Computed values

We ran DFT-r2SCAN on a film, in (010) orientation, of CdNiF4 (~10 Å thick ({110} of the parent tetragonal lattice)) and found that its electron affinity is 4.90 eV. We ran HLE16 on the triclinic FrGaSSe (100) surface (P-1) (thickness t = 5.5 Å) and found that its electron affinity is 2.54 eV. We ran SCAN on the orthorhombic SrCaAuN (110) surface (Cmcm) (thickness t = 10.8 Å) and found that its electron affinity is 2.28 eV. We ran DFT (LDA) on the monoclinic LaTl5Te4 (110) surface (C2/m) (thickness t = 8.9 Å) and found that its electron affinity is 3.62 eV. When the (110) surface of Rb2CoO3 (Cmce) (7.8 Å film) is calculated with DFT-PBEsol (remark: not the ground state), the electron affinity is 3.01 eV. When the monoclinic In3GaAl2N6 (100) surface (C2) (thickness t = 9.9 Å) is calculated with r2SCAN+D3(BJ), the electron affinity is 4.20 eV. When the monoclinic Mg6SSe5 (010) surface (C2/m) (thickness t = 11.5 Å) is calculated with DFT-r2SCAN, the electron affinity is 3.39 eV. We ran PBEsol+D3 on the tetragonal SrTe2 (100) surface (I4/mcm) (thickness t = 3.5 Å) and found that its electron affinity is 3.71 eV. When a two-dimensional structure of trigonal GaAlSeS (P-3m1) (2-layer stack) is calculated with rVV10, the electron affinity is 4.60 eV. When a two-dimensional structure of rhombohedral As (number of layers: 1) is calculated with HSEsol, the electron affinity is 3.65 eV. We ran AM05 on the scheelite RbReO4 (001) surface (thickness t = 6.5 Å) and found that its electron affinity is 2.95 eV. When the monoclinic MgY2F8 (001) surface (C2/m) (thickness t = 8.6 Å) is calculated with DFT (LDA), the electron affinity is 1.79 eV. When the trigonal RbLiSnCl6 (11-20) surface (P312) (thickness t = 13.0 Å) is calculated with PBEsol+D3(BJ), the electron affinity is 4.89 eV. We ran DFT-PBEsol on the monoclinic Rb2Te5 (110) surface (C2/m) (thickness t = 6.7 Å) and found that its electron affinity is 2.82 eV. We ran DFT-PBEsol on the tetragonal Ta2AlO6 (001) surface (P4_2/mnm) (thickness t = 17.9 Å) and found that its electron affinity is 4.26 eV. When the (100) surface of CdHgZnS3 (P21) (6.0 Å film) is calculated with r2SCAN+D3(BJ), the electron affinity is 3.72 eV. When the monoclinic BaTiO3 (110) surface (C2/c) (thickness t = 15.1 Å) is calculated with r2SCAN+D3(BJ)-ATM, the electron affinity is 1.76 eV. As measured, BaTiO3 (P4mm) has an electron affinity of 3.82 eV. When a (10-10) film of MgCd3Zn2S6 (about 12 Å thick ({11-20} on the underlying hexagonal axes), with O for the outermost S) is calculated with TM, the electron affinity is 3.90 eV. We ran r2SCAN+SOC on a two-dimensional structure of WMoS3Se (remark: doubtful) and found that its electron affinity is 4.39 eV. When the monoclinic BiAs3Se6 (010) surface (P2_1/m) (thickness t = 5.7 Å) is calculated with DFT-r2SCAN, the electron affinity is 4.81 eV. When the tetragonal Sn3Ge2Si (100) surface (I-4m2) (H-capped slab of thickness 4.3 Å) is calculated with DFT (LDA), the electron affinity is 3.23 eV. We ran DFT (LDA) on the anatase-type ZrO2 (110) surface (thickness t = 7.1 Å) and found that its electron affinity is 3.09 eV. Experimentally, ZrO2 (phase not stated) has an electron affinity of 2.07 eV. We ran r2SCAN+SOC on the cubic TiSe2 (001) surface (Fd-3m) (thickness t = 5.0 Å) and found that its electron affinity is 5.11 eV. We ran HISS on a film, in (100) orientation, of Na4InBr5 (t_film ≈ 14 Å, surface ∥ parent {310}_cubic) and found that its electron affinity is 1.62 eV. We ran DFT-r2SCAN on the (100) surface of AlB2N2P (I-4m2) (5.9 Å film) (remark: doubtful: the cells may differ in a second way, such as a distortion that only some of them made, so their differences needn't come from the stated change) and found that its electron affinity is 3.75 eV. We ran HISS+SOC on the scheelite LiLuF4 (001) surface (thickness t = 10.5 Å) and found that its electron affinity is 1.37 eV. When a two-dimensional structure of monoclinic ScInS3 (P2_1/m) (2-layer stack) is calculated with rVV10, the electron affinity is 4.87 eV. We ran DFT-PBEsol on the eta-UO3 (100) surface (thickness t = 5.2 Å) and found that its electron affinity is 5.76 eV. When the rhombohedral ZnGaAsS (11-20) surface (R3m) (thickness t = 13.7 Å) is calculated with SG4, the electron affinity is 3.75 eV. When the monoclinic Sc2Te3 (010) surface (C2/c) (thickness t = 12.2 Å) is calculated with DFT-HSE06, the electron affinity is 4.07 eV. When the (110) surface of Ti2FePtSb2 (I-42d) (8.5 Å film) is calculated with DFT-HSE06, the electron affinity is 3.89 eV. We ran DFT (LDA) on the orthorhombic Pb3S2Se (010) surface (Immm) (thickness t = 12.0 Å) and found that its electron affinity is 3.60 eV.